Computed values

A neutral missing silver atom (VAg) in AgSn5 [Fmmm] (simulation box of 24 atoms) was studied in DFT-r2SCAN (remark: doubtful: it relaxed to a cell whose proportions differ from the given one's by over 8%), where its density of states within about 0.4 eV of the Fermi energy equals 0.446 states/eV per atom.
Ga5As2Sb3 [Cm] was studied in DFT-r2SCAN, where its density of states within about 0.4 eV of the Fermi energy equals 0.034 states/eV per atom.
An osmium atom occupying an iron lattice site (OsFe) in iron disilicide [P4/mmm] (substitution level 1/8) was studied in DFT (LDA), where its density of states within about 0.4 eV of the Fermi energy equals 0.397 states/eV per atom.
Within HSE12s, Co2Ni2GeSi3 [Pm] is found to have a density of states within about 0.4 eV of the Fermi energy of 0.162 states/eV per atom.
Within vdW-DF3-opt1, a gold atom occupying a zinc lattice site (AuZn) (site 2 of 3) in Ba2Zn4In3Sn [P-4m2] (substitution level 1/16) is found to have a density of states within about 0.4 eV of the Fermi energy of 0.438 states/eV per atom.
A platinum atom occupying a rhodium lattice site (PtRh) in Ba6RhPd2Au [R3] (substitution level 1/4) was studied in DFT-HSE06 (remark: doubtful: the cells may differ in a second way, such as a distortion that only some of them made, so their differences needn't come from the stated change), where its density of states within about 0.4 eV of the Fermi energy equals 0.533 states/eV per atom.
Within r²SCAN+SOC, a neutral missing silicon atom (VSi) (next to 3 C) in Si4C3Ge [Pmn2_1] (simulation box of 32 atoms) is found to have a density of states within about 0.4 eV of the Fermi energy of 0.108 states/eV per atom.
A neutral scandium-on-platinum antisite (ScPt) (14-fold site) in Mg2Sc2Pt3 [R-3m] (simulation box of 49 atoms) was studied in DFT-PBEsol, where its density of states within about 0.4 eV of the Fermi energy equals 0.504 states/eV per atom.
Within DFT-r2SCAN, Se substituting for N (site 1 of 2) in Ti8N3O [C2/m] (1 in 9) is found to have a density of states within about 0.4 eV of the Fermi energy of 0.619 states/eV per atom.
A neutral missing platinum atom (VPt) (site 5 of 5) in NbMnPt14 [P4/mmm] (simulation box of 32 atoms) was studied in r²SCAN+rVV10, where its density of states within about 0.4 eV of the Fermi energy equals 0.948 states/eV per atom, its spin polarization around the Fermi energy equals 6.25 % and its max. atomic spin moment ms equals 4.179 μ_B.
An yttrium atom occupying a uranium lattice site (YU) in UCu2Ge2 [I4/mmm] (substitution level 1/5) was studied in DFT (LDA), where its density of states within about 0.4 eV of the Fermi energy equals 1.255 states/eV per atom, its spin polarization around the Fermi energy equals 70.46 %, its net spin magnetisation per cell equals 9.884 μ_B and its max. atomic spin moment ms equals 2.088 μ_B.
Within r²SCAN+D3(BJ), Sn4S7Te [Pm] is found to have a density of states within about 0.4 eV of the Fermi energy of 0.085 states/eV per atom.
A neutral Ir-on-Zr antisite in Zr2Ir3PtSi4 [P-4m2] (40-atom cell) was studied in DFT-HSE06, where its density of states within about 0.4 eV of the Fermi energy equals 0.297 states/eV per atom.
An aluminum atom occupying a molybdenum lattice site (AlMo) in A15 Mo3Sn (substitution level 1/24) was studied in DFT-PBEsol, where its density of states within about 0.4 eV of the Fermi energy equals 0.573 states/eV per atom.
WMo2O6 [P4_2/mnm] was studied in HSE03, where its density of states within about 0.4 eV of the Fermi energy equals 0.282 states/eV per atom.
Within DFT-r2SCAN, Pb substituting for Ag (next to 8 Ag, 3 Mg and 1 Y) in MgYAg6 [C2/m] (4.17% Pb) is found to have a density of states within about 0.4 eV of the Fermi energy of 0.352 states/eV per atom.
A cadmium atom occupying a gallium lattice site (CdGa) in In2GaSb3 [C2/m] (substitution level 1/4) was studied in DFT-HSE06, where its density of states within about 0.4 eV of the Fermi energy equals 0.305 states/eV per atom.
Within DFT-PBEsol, a neutral missing iridium atom (VIr) (site 4 of 4) in Nb2CrIr9 [P4/mmm] (simulation box of 48 atoms) is found to have a density of states within about 0.4 eV of the Fermi energy of 0.664 states/eV per atom, a spin polarization around the Fermi energy of 23.69 %, a net spin magnetisation per cell of 4.342 μ_B and a max. atomic spin moment ms of 1.681 μ_B.
Within r²SCAN+D3(BJ), a neutral tellurium-on-selenium antisite (TeSe) in CdSnSeTe [R3m] (simulation box of 28 atoms) is found to have a density of states within about 0.4 eV of the Fermi energy of 0.127 states/eV per atom.
Within DFT-PBEsol, WMoRhCo5 [Amm2] is found to have a density of states within about 0.4 eV of the Fermi energy of 0.853 states/eV per atom, a spin polarization around the Fermi energy of -3.50 % and a max. atomic spin moment ms of 0.464 μ_B.
Within DFT (LDA), an arsenic atom occupying a silicon lattice site (As_Si) (site 2 of 3) in VNi2Si3 [R3m] (substitution level 1/12) is found to have a density of states within about 0.4 eV of the Fermi energy of 0.530 states/eV per atom.
Within DFT-HSE06, a zirconium atom occupying a calcium lattice site (ZrCa) in infinite-layer CaCuO2 (substitution level 1/8) is found to have a density of states within about 0.4 eV of the Fermi energy of 0.130 states/eV per atom.
Cu substituting for Fe (site 2 of 4) in Hf3Fe8Sn [Cm] (1 in 24) was studied in DFT-r2SCAN, where its density of states within about 0.4 eV of the Fermi energy equals 0.595 states/eV per atom, its spin polarization around the Fermi energy equals -19.37 %, its net spin magnetisation per cell equals 43.95 μ_B and its max. atomic spin moment ms equals 2.329 μ_B.
S substituting for Se (site 1 of 2) in ScSe [P63/mmc] (1 in 16) was studied in mBEEF, where its density of states within about 0.4 eV of the Fermi energy equals 0.466 states/eV per atom.
A neutral indium interstitial (In_i) in La5InTe4 [I4/m] (simulation box of 30 atoms) was studied in rVV10, where its density of states within about 0.4 eV of the Fermi energy equals 0.607 states/eV per atom.
A neutral platinum-on-gold antisite (PtAu) in Pt4PdAu [P4/mmm] (simulation box of 24 atoms) was studied in BEEF-vdW, where its density of states within about 0.4 eV of the Fermi energy equals 1.480 states/eV per atom.
Ni4TeSSe6 [Cm] was studied in rev-vdW-DF2, where its density of states within about 0.4 eV of the Fermi energy equals 0.516 states/eV per atom and its energy relative to the composition-weighted average of Ni2TeSe3 and Ni2SSe3 in their C2/m forms equals 8.850 meV atom⁻¹.
Within TM, Zr3In2Al [P4/mmm] is found to have a density of states within about 0.4 eV of the Fermi energy of 0.703 states/eV per atom.
Within DFT-r2SCAN, a cadmium atom occupying a silver lattice site (CdAg) (next to 2 Ag, 4 Cu, 2 In and 3 Sn) in Ag3Cu2InSn2 [Pm] (substitution level 1/12) is found to have a density of states within about 0.4 eV of the Fermi energy of 0.309 states/eV per atom.
An aluminum atom occupying an indium lattice site (AlIn) in Ti2InN [R-3m] (substitution level 1/7) was studied in DFT-PBEsol, where its density of states within about 0.4 eV of the Fermi energy equals 0.555 states/eV per atom.
Within r²SCAN+SOC, a silicon atom occupying an arsenic lattice site (SiAs) in Al4N2PAs [P3m1] (substitution level 1/4) is found to have a density of states within about 0.4 eV of the Fermi energy of 0.069 states/eV per atom.
Within DFT-PBEsol, Ag5AuGe2 [Amm2] is found to have a density of states within about 0.4 eV of the Fermi energy of 0.301 states/eV per atom and an energy relative to the composition-weighted average of Ag3Ge and Au3Ge in their P63/mmc forms of -11.96 meV atom⁻¹.